DFT results

compound, symmetry, method, volume [A^3/atom]
CdIn₄As₄Se, No. 160, SOGGA, 28.0
Cd2MgS3, Cc, GGA-PBEsol, 24.0
Mo₂Cr₃C₂, No. 12, OFR2, 10.4
Ba₆NO₃F₂, No. 12, r2SCAN meta-GGA, 21.7
Pd₄Te, No. 43, GGA-PBEsol, 16.0
HfV₃C₄, No. 166, GGA-PBEsol, 9.6
ZrV₆Fe₂, No. 12, GGA-PBEsol, 13.0
Co₃Pd₂Ni₃, No. 160, GGA-PBEsol, 11.6